Compound  Symmetry  Theory  Offset of the lowest direct bandgap above the fundamental bandgap (HSE06 hybrid functional with spin–orbit interaction) [eV]  Spin–orbit lowering of the HSE06 gap Eg [eV]
orthorhombic Cs₂CuTaSe₄  Fddd  HSE06 with spin-orbit coupling  0.33  0.05